Relaxed structures from a DFT study of interstitial H near the interface of SiO2 on Si(111)

They can include metastable forms and reference structures, such as a clean host or a free molecule. Learned potentials proposed many of the starting structures, and made any amorphous part.

A periodic cell (H13O170Si364, charge +1), relaxed in HSE06:
547
Lattice="11.5491 13.3358 0 -11.5491 13.3358 0 -0.2515 0.7446 30.4363" pbc="T T T"
Si -2.021 3.624 0.565
Si -2.011 16.941 0.579
Si -0.114 0.289 0.696
Si 0.016 6.897 0.733
Si 3.752 6.928 0.741
Si -5.959 10.313 0.682
Si -1.971 10.252 0.674
Si 1.846 10.274 0.738
Si 5.6 10.331 0.7
Si -3.955 13.533 0.661
Si 7.6 13.541 0.66
Si -0.11 13.608 0.708
Si 0.024 20.221 0.699
Si 3.724 20.273 0.677
Si -1.967 23.595 0.677
Si 1.843 23.616 0.727
Si 1.952 3.459 0.757
Si -3.937 6.849 0.848
Si -7.782 13.728 0.788
Si 3.774 13.723 0.798
Si 1.952 16.781 0.751
Si -5.877 16.931 0.841
Si 5.668 16.929 0.83
Si -3.938 20.184 0.859
Si -0.096 2.512 1.444
Si -3.966 9.163 1.352
Si 7.588 9.166 1.355
Si -9.708 12.523 1.443
Si -3.908 15.79 1.415
Si 7.642 15.799 1.41
Si 1.89 5.724 1.489
Si -1.945 5.803 1.494
Si -7.81 9.143 1.514
Si -0.063 9.134 1.494
Si 3.75 9.149 1.526
Si -5.89 12.509 1.497
Si -2.015 12.466 1.473
Si 1.849 12.516 1.454
Si 5.669 12.521 1.515
Si 9.539 12.475 1.474
Si -0.09 15.832 1.453
Si -1.939 19.134 1.478
Si 1.891 19.052 1.469
Si 5.639 19.161 1.547
Si -0.06 22.46 1.475
Si -5.892 19.15 1.592
Si -7.732 15.836 1.764
Si 3.818 15.835 1.764
Si -0.081 2.495 3.821
Si -1.967 5.8 3.847
Si -0.075 9.138 3.844
Si -3.936 9.155 3.754
Si 7.615 9.157 3.755
Si -9.706 12.498 3.815
Si -2.007 12.475 3.83
Si 1.846 12.495 3.824
Si 9.545 12.481 3.828
Si -3.907 15.801 3.798
Si -0.079 15.823 3.828
Si 7.643 15.806 3.795
Si -1.963 19.135 3.834
Si 1.87 19.11 3.837
Si -0.074 22.47 3.829
Si 1.869 5.775 3.852
Si -7.781 9.145 3.859
Si 3.772 9.149 3.87
Si -5.865 12.489 3.853
Si 5.688 12.496 3.866
Si -5.867 19.155 3.921
Si 5.673 19.161 3.887
Si -7.76 15.82 4.052
Si 3.789 15.822 4.052
Si -3.918 4.701 4.59
Si -2.016 8.04 4.598
Si 1.849 8.014 4.616
Si -5.84 8.056 4.627
Si 5.713 8.058 4.634
Si -7.792 11.377 4.628
Si -3.933 11.36 4.603
Si -0.076 11.371 4.61
Si 3.762 11.38 4.639
Si 7.621 11.363 4.602
Si -1.994 14.698 4.616
Si 9.556 14.704 4.614
Si -3.907 18.03 4.598
Si -0.058 18.03 4.643
Si 1.848 21.347 4.607
Si -2.013 21.374 4.59
Si -0.074 24.704 4.6
Si -0.06 4.695 4.652
Si 3.776 4.718 4.73
Si -9.727 14.698 4.663
Si -5.808 14.693 4.675
Si 1.826 14.697 4.667
Si 5.743 14.701 4.678
Si 3.777 18.059 4.72
Si -3.913 4.71 6.953
Si -0.061 4.703 6.999
Si -2.003 8.04 6.971
Si 1.855 8.027 6.969
Si -5.836 8.054 6.984
Si 5.713 8.053 6.988
Si -7.779 11.377 6.989
Si -3.921 11.36 6.968
Si -0.078 11.372 6.968
Si 3.77 11.377 6.998
Si 7.631 11.363 6.964
Si -9.716 14.696 7.019
Si -5.821 14.693 7.018
Si -1.997 14.7 6.977
Si 1.835 14.695 7.021
Si 5.729 14.698 7.02
Si 9.555 14.705 6.974
Si -3.908 18.041 6.958
Si -0.061 18.038 6.992
Si 3.782 18.053 7.048
Si -2.003 21.375 6.963
Si 1.855 21.363 6.961
Si -0.075 24.708 6.96
Si 3.78 4.713 7.054
Si -1.996 3.596 7.749
Si 1.838 10.251 7.75
Si -1.993 16.927 7.748
Si 1.841 23.586 7.743
Si -0.089 0.245 7.786
Si 1.852 3.589 7.795
Si -3.922 6.928 7.77
Si -0.069 6.933 7.762
Si 3.785 6.943 7.779
Si -5.848 10.272 7.776
Si -1.995 10.261 7.769
Si 5.707 10.273 7.771
Si -7.769 13.598 7.788
Si -3.906 13.573 7.779
Si -0.09 13.582 7.79
Si 3.782 13.6 7.79
Si 7.647 13.577 7.772
Si -5.821 16.929 7.761
Si 1.853 16.926 7.787
Si 5.727 16.933 7.762
Si -3.92 20.263 7.765
Si -0.069 20.268 7.753
Si 3.786 20.282 7.774
Si -1.992 23.597 7.758
Si -1.992 3.603 10.097
Si 1.859 3.595 10.14
Si -3.918 6.934 10.136
Si -0.053 6.935 10.122
Si 3.787 6.933 10.123
Si 1.831 10.246 10.102
Si -5.841 10.274 10.138
Si -1.989 10.268 10.136
Si 5.707 10.274 10.128
Si -3.915 13.575 10.131
Si -0.092 13.579 10.147
Si 7.639 13.58 10.122
Si 11.459 13.583 10.144
Si -5.812 16.93 10.105
Si -1.993 16.932 10.097
Si 1.859 16.929 10.133
Si 5.738 16.933 10.105
Si -3.922 20.269 10.13
Si -0.053 20.272 10.113
Si 3.792 20.273 10.121
Si -1.988 23.608 10.124
Si 1.839 23.586 10.097
Si -7.766 13.603 10.155
Si 3.782 13.602 10.155
Si -0.082 2.485 10.886
Si -1.976 5.829 10.884
Si 1.874 5.817 10.921
Si -0.082 9.142 10.947
Si -7.782 9.159 10.884
Si -3.911 9.164 10.918
Si 3.769 9.16 10.871
Si -9.702 12.462 10.887
Si -5.841 12.487 10.95
Si 1.845 12.46 10.888
Si 5.715 12.488 10.932
Si -3.897 15.8 10.888
Si -0.081 15.82 10.883
Si 7.655 15.803 10.884
Si -7.739 15.852 10.896
Si 3.809 15.853 10.891
Si -5.848 19.14 10.909
Si 5.702 19.143 10.911
Si -1.978 19.162 10.866
Si 1.875 19.155 10.902
Si -3.905 22.501 10.904
Si -0.077 22.484 10.926
Si -2.014 12.48 10.97
Si 9.538 12.481 10.961
Si -0.073 2.491 13.227
Si -1.955 5.835 13.229
Si 3.759 9.162 13.206
Si 1.836 12.443 13.232
Si -9.706 12.451 13.232
Si -3.88 15.797 13.236
Si -0.075 15.804 13.228
Si 7.671 15.801 13.229
Si -7.718 15.883 13.243
Si 3.826 15.881 13.237
Si -1.964 19.165 13.211
Si 3.776 22.503 13.23
Si 1.893 5.817 13.285
Si -0.094 9.133 13.323
Si -3.902 9.17 13.278
Si -5.841 12.494 13.32
Si -2.034 12.493 13.344
Si 5.709 12.492 13.295
Si 9.513 12.495 13.335
Si -5.852 19.132 13.268
Si 5.699 19.133 13.27
Si 1.901 19.15 13.266
Si -3.917 22.52 13.265
Si -0.088 22.491 13.303
Si -9.652 14.715 13.841
Si 1.901 14.706 13.846
Si -3.872 4.698 13.93
Si -5.845 8.044 13.948
Si 5.692 8.051 13.921
Si -3.873 18.032 13.93
Si -0.043 4.706 14.025
Si 3.776 11.362 14.026
Si -5.822 14.749 14.047
Si 5.728 14.744 14.02
Si -0.04 18.043 13.972
Si 1.862 21.371 14.029
Si -2.029 8.013 14.133
Si 1.875 8.039 14.055
Si -7.781 11.366 14.058
Si -0.11 11.37 14.076
Si -1.973 14.733 14.135
Si 9.583 14.732 14.117
Si -2.017 21.356 14.074
Si -0.106 24.722 14.072
Si -3.948 11.36 14.181
Si 7.599 11.367 14.18
Si -7.759 18.064 14.202
Si 3.787 18.065 14.196
Si -9.605 14.696 16.122
Si 1.938 14.672 16.128
Si 5.675 8.068 16.228
Si -3.83 18.006 16.244
Si 7.708 18.001 16.241
Si -5.847 8.054 16.262
Si 0.007 17.973 16.345
Si -0.002 4.718 16.37
Si 1.887 8.044 16.408
Si 3.745 11.349 16.371
Si -7.805 11.352 16.414
Si -0.167 11.361 16.434
Si -5.814 14.767 16.397
Si 5.723 14.751 16.361
Si 1.927 21.407 16.42
Si -0.162 24.726 16.431
Si -2.065 7.947 16.526
Si -1.937 14.767 16.535
Si 9.61 14.761 16.509
Si -2.121 21.331 16.495
Si -3.977 11.344 16.591
Si 7.551 11.345 16.595
Si 3.799 18.074 16.649
Si -7.738 18.076 16.658
Si -0.065 20.257 16.694
Si -7.74 13.604 17.047
Si 3.813 13.586 17.035
Si 1.78 10.28 17.109
Si 0.069 13.624 17.064
Si -11.47 13.654 17.064
Si -4.128 20.144 17.103
Si 1.754 23.631 17.148
Si 1.843 3.466 17.153
Si -1.918 3.697 17.245
Si -4.094 6.792 17.154
Si -0.028 6.931 17.169
Si -3.924 13.647 17.186
Si 7.62 13.654 17.17
Si 1.867 16.768 17.175
Si -5.692 17 17.208
Si 5.831 16.976 17.162
Si 3.864 7.062 17.309
Si -5.953 10.172 17.266
Si -2.053 10.162 17.312
Si 5.57 10.167 17.269
Si -1.919 17.049 17.283
Si 3.885 20.39 17.337
Si -2.045 23.542 17.305
H -7.808 13.649 18.525
H 3.757 13.628 18.513
O -10.996 13.816 18.641
O 0.531 13.792 18.642
O 1.55 3.01 18.725
O -4.655 6.468 18.695
O 1.68 10.313 18.74
O 1.517 16.322 18.74
O -4.664 19.896 18.654
O -4.106 13.84 18.81
O 7.42 13.861 18.79
O 6.179 17.204 18.765
O -5.232 17.27 18.786
O 1.573 23.553 18.769
O -1.826 3.94 18.88
O 4.16 7.455 18.904
O -6.206 9.863 18.884
O 5.281 9.851 18.879
O -1.704 17.376 18.894
O 4.128 20.844 18.925
O -2.015 23.276 18.937
O -2.018 9.942 18.954
Si 0.186 6.823 19.497
Si -10.344 14.992 19.547
Si 1.178 14.956 19.559
Si -4.873 18.611 19.646
Si 6.566 18.513 19.651
H 1.212 5.824 19.872
Si 4.583 8.73 19.852
Si -6.939 8.776 19.86
H 1.608 19.235 19.864
O -1.283 6.299 20.036
O 0.65 8.277 20.096
O -3.572 11.656 20.122
O 8.015 11.692 20.09
Si -2.023 4.856 20.216
Si 1.66 9.552 20.157
Si -3.52 13.261 20.183
Si 8.034 13.3 20.158
Si 1.7 22.94 20.248
O 9.533 13.845 20.336
O -9.013 14.438 20.27
O 2.516 14.4 20.265
Si -1.869 18.197 20.297
Si -2.631 10.372 20.387
O -2.006 13.759 20.375
O -3.442 18.546 20.393
O -0.822 19.463 20.384
O 0.815 21.577 20.364
Si -2.615 23.735 20.369
O -3.615 4.951 20.473
O 3.19 9.195 20.523
O 3.26 22.673 20.543
O 5.294 18.698 20.644
O 0.124 1.954 20.699
O 0.104 15.23 20.726
O -6.128 18.739 20.67
Si 0.697 19.994 20.736
O -5.964 8.483 21.131
O 5.589 8.492 21.12
O -3.523 9.236 21.097
O -3.513 22.603 21.081
O 1.163 10.612 21.253
O 1.195 24.064 21.275
O -1.453 10.714 21.409
O -4.36 13.803 21.41
O 7.194 13.803 21.403
Si 10.638 14.279 21.421
O -1.419 24.079 21.368
O -1.411 4.199 21.535
Si -0.897 14.185 21.457
O -6.788 14.73 21.548
O 4.746 14.682 21.52
O -1.578 17.315 21.589
Si -8.384 14.809 21.703
Si 3.154 14.761 21.696
O -0.091 12.872 21.913
O -0.145 26.29 21.911
Si -0.081 11.265 22.023
Si -0.087 24.684 22.022
Si -4.809 9.158 22.075
Si 6.751 9.156 22.063
O -8.837 16.306 22.125
O 2.7 16.257 22.126
Si 5.113 18.86 22.249
Si -6.306 18.848 22.28
O 1.171 19.799 22.287
Si -5.531 14.208 22.401
Si 6.013 14.202 22.384
O 1.45 6.863 22.576
O -5.245 10.617 22.615
O 6.322 10.608 22.625
O 10.023 15.154 22.64
O 3.798 19.756 22.628
H -1.526 21.505 22.645
O -5.014 6.144 22.669
O -1.518 14.996 22.719
O -4.857 19.401 22.7
O 3.993 6.445 22.751
O -8.91 13.79 22.85
Si -1.112 3.378 22.878
O 2.645 13.747 22.856
Si -1.161 16.571 22.94
H 0.673 7.274 22.954
O -6.408 17.432 23.05
O 5.062 17.468 23.068
O 0.395 16.699 23.217
H -1.154 21.276 23.246
O 0.429 3.471 23.251
O -5.99 12.967 23.291
O 5.588 12.968 23.3
O 6.548 15.362 23.348
O -4.961 15.326 23.399
Si 2.356 19.604 23.393
O -4.404 21.718 23.448
Si 1.995 3.41 23.515
O -4.443 8.406 23.477
Si 1.955 16.677 23.509
Si 2.599 6.361 23.602
O 0.011 10.825 23.558
O -0.021 24.265 23.561
Si -5.532 11.559 23.892
Si 6.045 11.558 23.898
O 2.476 4.826 24.05
Si -4.568 6.889 24.016
O 2.367 18.127 24.017
Si -4.482 20.21 24.028
O -1.863 4.024 24.136
Si -5.562 16.605 24.149
Si 5.948 16.626 24.123
O -1.853 17.253 24.21
Si 2.266 14.016 24.416
Si -9.293 14.064 24.408
O -3.167 6.314 24.611
O -9.196 15.653 24.648
O 0.751 13.57 24.685
O -10.82 13.654 24.666
O 2.333 15.609 24.655
O -3.097 19.624 24.658
O 2.08 20.531 24.695
O 4.82 11.043 24.807
O -6.765 11.051 24.793
O -4.331 17.382 24.811
O 7.196 17.394 24.762
O -4.243 11.744 24.866
O 7.334 11.746 24.87
H -1.693 13.078 24.902
H 9.835 13.151 24.884
O 2.401 7.152 25.012
Si 0.721 10.566 24.972
O 2.299 10.871 24.959
Si 0.671 23.974 24.979
O 2.261 24.218 24.957
Si -2.937 4.756 25.058
Si -2.906 18.06 25.102
O -5.725 19.959 25.057
O 5.765 19.951 25.068
O 0.591 9.002 25.294
O 0.461 22.431 25.322
O 3.311 13.235 25.363
O -8.272 13.25 25.354
O -6.541 16.208 25.367
O 4.996 16.198 25.352
Si -8.035 11.665 25.58
Si 3.548 11.651 25.593
Si -0.439 13.04 25.649
Si -0.46 26.462 25.632
Si 1.355 21.256 25.953
Si 1.484 7.925 26.096
O 0.006 11.525 26.056
O -0.007 24.958 26.062
Si -4.037 11.957 26.46
Si 7.541 11.965 26.464
O -2.508 4.641 26.612
Si -5.813 19.613 26.642
Si 5.724 19.577 26.649
O -2.483 17.962 26.656
O -2.63 11.288 26.907
O 8.935 11.275 26.907
O -4.064 13.519 26.858
O 7.539 13.528 26.857
O 10.939 14.037 26.942
Si -6.461 16.602 26.933
Si 5.086 16.573 26.922
O 0.278 20.454 26.887
O 0.356 7.122 26.963
O -0.575 13.948 26.964
O 5.818 18.014 27.029
O -5.749 18.053 27.037
O 2.46 21.806 27.006
O -4.529 7.015 27.172
O 2.471 8.585 27.197
O 3.762 11.437 27.184
O -7.812 11.451 27.171
O -4.519 20.384 27.174
O 4.362 6.805 27.267
O -5.21 11.22 27.257
O 6.36 11.254 27.272
O 4.344 20.063 27.294
O 3.64 16.648 27.611
O -7.909 16.669 27.614
O 5.91 15.431 27.694
O -5.627 15.475 27.717
O -0.635 3.195 27.828
O -0.925 9.362 27.788
O -3.054 15.707 27.829
O 8.474 15.748 27.828
O -0.616 16.469 27.816
O -0.924 22.697 27.814
Si -2.159 3.723 27.902
O -6.729 9.197 27.94
O 1.574 15.105 27.932
O -9.995 15.153 27.925
Si -2.132 17.013 27.919
Si 3.701 21.377 27.948
Si 3.762 8.08 28.031
O 4.888 9.226 28.043
Si -6.566 10.798 27.978
Si 5.016 10.83 28.014
Si -4.26 14.673 27.969
Si 7.301 14.677 27.965
Si -0.042 1.704 28.052
O -2.08 7.039 28.061
Si -0.643 7.777 28.066
Si -2.246 10.258 28.089
Si -0.022 14.981 28.056
O -2.096 20.378 28.103
Si -0.655 21.103 28.052
Si -2.239 23.6 28.107
O -3.482 9.221 28.248
Si -3.574 7.612 28.29
Si -3.585 20.963 28.316
O -3.48 22.572 28.29
Si -8.863 15.989 28.71
Si 2.694 15.963 28.711
O -2.363 4.443 29.344
O -2.329 17.732 29.358
O -0.456 1.102 29.492
O -0.013 7.606 29.536
O 3.386 7.676 29.536
O -2.081 11.079 29.466
O -6.499 11.275 29.509
O 5.07 11.348 29.531
O -4.267 14.066 29.462
O 7.296 14.075 29.46
O -0.443 14.404 29.503
O 0.019 20.909 29.503
O 3.294 21.065 29.473
O -2.074 24.442 29.471
O 1.995 3.83 29.602
O -8.055 14.916 29.629
O 3.511 14.905 29.637
O 1.99 17.139 29.597
O -4.24 7.209 29.686
H 1.612 10.984 29.683
O -4.276 20.548 29.696
H 1.611 24.327 29.672
H -6.283 17.691 29.797
H 5.261 17.667 29.786
